Simulation summary

[r²SCAN+rVV10] Li2Pb3ThTe6 (space group C2/m): electrons per atom (filled shells, Pb 6s) = 2.0, band centre from the valence band top (filled shells, Pb 6s) = -7.56 eV, electrons per atom (filled shells, Pb 6p) = 1.7, electrons per atom (filled shells, Th 6d) = 2.4, electrons per atom (filled shells, Th 5f) = 0.6, band centre from the valence band top (filled shells, Th 5f) = -1.36 eV
[r²SCAN+U] manganese scandium titanium oxide MnSc2TiO6 (space group P2_1/c, No. 14): electrons per atom (filled shells, O 2p) = 5.0, band centre from the valence band top (filled shells, O 2p) = -3.97 eV